Q: What does DFT-LDA give for ScGaAl2N4 (space group Pm) (-1.6% biaxial strain in the (001) plane) (remark: doubtful)?
A: The harmonic mean of the directional hole effective masses is 1.361 m₀.

Q: What does DFT-LDA give for Cl1 O4 Tl1 (space group No. 216) (ε_biax = -1.5% in the (001) plane) (remark: doubtful)?
A: The harmonic mean of the directional hole effective masses is 2.027 m₀.

Task: estimate the LAK result for Mg3CdO4 (space group Pm-3m) (remark: doubtful).
Answer: harmonic mean of the directional hole effective masses 0.649 m₀

Q: What does DFT (PBE) give for Hf1 N8 Si5 (space group No. 6)?
A: The harmonic mean of the directional hole effective masses is 1.157 m₀.

Q: What does rev-vdW-DF2 give for O6 Se1 Sn3 (space group No. 2) (ε_biax = +1.6% in the (001) plane) (remark: doubtful)?
A: The harmonic mean of the directional hole effective masses is 2.508 m₀.

Task: estimate the r2SCAN meta-GGA result for anatase TiO2 (space group I41/amd) (-1.5% biaxial strain in the (100) plane).
Answer: harmonic mean of the directional hole effective masses 1.439 m₀, ΔE vs. the undeformed cell 5.265 meV atom⁻¹ and average in-plane normal stress (+ tensile, − compressive) -5.127 GPa
When unstrained TiO2 (anatase, I41/amd) is measured, the hole mass is 0.8 m_e (298 K).

Q: What does DFT (PBEsol) give for BST50 (BaSrTi2O6) (space group No. 6) (remark: doubtful)?
A: The harmonic mean of the directional hole effective masses is 1.143 m₀.

Q: What does DFT (PBE) give for HfSnS4 (space group I-4)?
A: The harmonic mean of the directional hole effective masses is 1.471 m₀.

Q: What does optB88-vdW give for elpasolite Rb2NaInF6 (remark: doubtful)?
A: The harmonic mean of the directional hole effective masses is 3.451 m₀.

Q: What does r2SCAN meta-GGA give for YIn2AlO6 (space group R3) (-0.8% uniaxial strain along [0001])?
A: The harmonic mean of the directional hole effective masses is 2.236 m₀, the ΔE vs. the undeformed cell is 0.547 meV atom⁻¹ and the tension-positive uniaxial stress is -1.563 GPa.

Task: estimate the SCAN result for O8 Si1 Zr3 (space group No. 38) (fixed Zr3TiO8 cell).
Answer: harmonic mean of the directional hole effective masses 2.905 m₀

Q: What does PBEsol+D3(BJ) give for I2 S1 Sb2 Se1 (space group No. 31) (ε_biax = -1% in the (001) plane)?
A: The harmonic mean of the directional hole effective masses is 0.984 m₀.